First-principles data

r2SCAN on HSE06 geometries run on monoclinic hafnium dioxide, (N(O) + S(O)) complex, charge 0, spin 1/2, on the O site with 4 Hf at a mean 2.20 Å and the O site with 3 Hf at a mean 2.08 Å, about C1 symmetry, nucleus: Hf with 6 O at 2.04 to 2.25 Å and 1 N at 2.33 Å, 2.33 Å from the atom with the most spin (remark: this charge is never the stable one) finished: net unpaired spin inside the atomic Voronoi polyhedron = 0.038 electrons
r2SCAN on HSE06 geometries run on 4H-carborundum, (S(C) + V(C)) complex, 4H polytype, charge +1, spin 1/2, on the hexagonal site of C and the quasi-cubic site of C, about Cs symmetry, nucleus: Si with 4 C at 1.88 to 1.91 Å, 3.1 Å from the atom with the most spin, mean of 2 alike finished: net unpaired spin inside the atomic Voronoi polyhedron = 0.006 electrons